Within GGA-PBE, tetragonal NaLuO2 [I4_1/amd, #141] (+2.25% biaxial strain parallel to (001), zero out-of-plane strain) is found to have a static dielectric constant κ of 31.4. monoclinic Li4TiNi3O8 [C2/m, #12] was studied in PBE+U, where its formation enthalpy equals -2.01 eV per atom. Within PET-OMAD-S (machine-learned potential), Ga6P5As [Cm] is found to have a formation enthalpy of -0.38 eV per atom. Within PET-OMat-S (machine-learned potential), Mn2PtNi5 [Cmmm] (+2% uniaxial strain along [100], other dimensions held) is found to have an energy relative to the unstrained structure of 3.569 meV per atom and a uniaxial tensile stress (negative in compression) of 4.713 GPa. Within LDA, trigonal ordered Ga0.5In0.5Sb [P3m1, #156] is found to have a lowest optical phonon frequency at Γ (imaginary shown as negative) of 27.48 cm⁻¹. Mg4ZrSnO8 [P2/m] (+4.5% biaxial strain in the (001) plane, other dimensions held) was studied in rev-vdW-DF2, where its electron effective mass equals 0.37 m0. tetragonal NiCuAl2 [P4/mmm, #123] was studied in PW91, where its near-Fermi-level density of states (DOS, window half-width ≈ 0.2 eV) equals 0.225 states/eV per atom and its average vF equals 9.306 10⁵ m/s. Within GGA-PBE, ScInN2 [C2/m] (remark: doubtful) is found to have an electron effective mass of 0.22 m0. Within MACE-MPA-0+D3(BJ) (machine-learned potential), rhombohedral Lu3GaO6 [R3, #146] is found to have a Hill-averaged shear modulus GH of 69.82 GPa, a Young's modulus (Voigt–Reuss–Hill average) of 183.3 GPa, a second-order elastic constant C11 of 289.5 GPa, a second-order elastic constant C12 of 148.3 GPa, a second-order elastic constant C13 of 105.6 GPa and a second-order elastic constant C33 of 205.2 GPa. Within LDA, cubic Sr4Cl5F3 [P-43m, #215] (constrained to the Ca4Cl5F3 lattice) is found to have a computed energy band gap of 5.38 eV. Within LDA, MnP-type NiSi [Pnma] (-2.4% biaxial strain in the (010) plane, other dimensions held) (remark: doubtful) is found to have an energy relative to the unstrained structure of 18.00 meV per atom. tetragonal Ti2CO2 [I-4m2, #119] (uniaxial strain ∥ [100]: +1%) was studied in PET-MAD-S 1.6 (machine-learned potential) (remark: without LO-TO splitting), where its highest optical phonon frequency at Γ equals 749 cm⁻¹. ilmenite-type magnesium metastannate ((0001)-plane biaxial strain: -1.5%) was studied in WC, where its computed minimum vertical band gap equals 3.071 eV. orthorhombic WMo2VS8 [Imm2, #44] (+2.25% [001]/[010] shear strain) was studied in r²SCAN, where its near-Fermi-level density of states (DOS, window half-width ≈ 0.4 eV) equals 0.216 states/eV per atom. Within GGA-PBEsol, rhombohedral LaBiFe2O6 [R32, #155] ((0001)-plane biaxial strain: -2.4%) is found to have a near-Fermi-level density of states (DOS, window half-width ≈ 0.2 eV) of 0.576 states/eV per atom, a DOS spin polarization near EF of -59.22 %, a largest atomic spin magnetic moment of 2.472 μB and an average of the two in-plane principal stresses (tension taken as positive) of -7.013 GPa. OsAl2 [I4/mmm] (+1.6% biaxial strain in the (001) plane) was studied in r²SCAN, where its atomic volume equals 14.1 Å^3/atom.